Computed values

Compound & Space group & Case & Theory & Computed VBM–CBM gap [eV] \\
\hline
monoclinic Lu2YF3Br6 & C2/m & +1% [001] uniaxial strain & DFT (LDA) & 3.4 \\
monoclinic ordered In0.5Ga0.5S0.25Se0.75 & Pm & under biaxial strain of -1% in the (001) plane & DD-r2SCANH & 2.1 \\